When ScAl (I-4) (element: Sc, temperature: 1200, vacancies: 2) is calculated with PET-OMat, by classical dynamics (remark: an upper limit), the log10 of the Sc tracer diffusion coefficient (or its upper bound) at 1200 K with 2% Sc vacancies, from MD with a universal interatomic potential is -8.21 cm²/s.